{"compound": "wurtzite AlN", "system": "titanium–scandium complex (Ti_Al–Sc_Al), charge 0, spin 1/2, about Cs symmetry, nucleus: Al with 4 N at 1.87 to 1.90 Å, 3.16 Å from the atom with the most spin, mean of 2 alike", "method": "hybrid DFT (HSE06)", "remark": "the isotropic part lacks core polarization", "²⁷Al principal hyperfine constant A_ii (smallest in magnitude) [MHz]": 12.5, "aluminum-27 A-tensor principal value ranked second by magnitude [MHz]": 12.9, "aluminum-27 A-tensor principal value with the largest magnitude [MHz]": 16.1}